Computed values

PET-OMat-S (machine-learned potential) run on SnSiGe2 [#115] finished: cell volume per atom = 25.7 Å3/atom
DFT-PBEsol run on Zn3STe2 [P3m1], neutral Te vacancy (site 3 of 4), 36-atom cell, from the pure elements finished: energy of formation = 2.75 eV
DFT (LDA) run on Si3CGe2 [#8] finished: average DOS within approximately ±0.4 eV of the Fermi level = 0.085 states/eV per atom
DFT-HSE06 run on RbTlSnF6(11-20) [#156], 9.3 Å film finished: CBM depth below vacuum = 2.47 eV